r2SCAN+rVV10 predicts that the reaction Si-C + HCl → Si-Cl + H-C of one molecule with one Si-C bond in amorphous silicon oxycarbide with 9% C and no H (modelled as Si42C10O64) (at one 1.88 Å bond picked for a low transition state, with the attacked Si bonded to 2 O and 2 C, and the leaving C to 4 Si at angles of 87°, 109° and 139° to the bond, in the product) (remark: the glass is a bond-switching model) has a distance between the attacked Si and the leaving C of 2.88 Å, a separation between the Si under attack and the incoming molecule's Cl of 2.14 Å, a Cl(molecule)–H(transferred) distance of 2.08 Å and a distance between the leaving C and the transferred H of 1.08 Å.